| Compound | System | Method | Remark | Result |
|---|---|---|---|---|
| unsupported 6-cation-layer (100) slab cleaved from ferroelectric o-ZrO2 (Pca21) | c is the polar axis, 1×2 in-plane supercell, bare, 1 Hf on Zr sites per 51 Å² cell, in the film's middle layers | one-shot HSE06 on r²SCAN+rVV10 orbitals and geometries | not checked against measurements; the doped film is only metastable | solution energy (taking up monoclinic HfO2 and giving off monoclinic ZrO2) 0.024 eV per Hf |
| freestanding (110)-oriented rutile GeO2 (P42/mnm) film 6 cation layers thick | p(2×1), clean surfaces, 1 Hf on Ge sites per 36 Å², dopants one cation layer below the surface | LDA on r²SCAN+rVV10 geometries | not checked against measurements | solution energy (taking up monoclinic HfO2 and giving off rutile GeO2) 1.304 eV per Hf; change in vacuum-level discontinuity on dopant incorporation (surface near the dopants minus remote surface) -0.06 eV |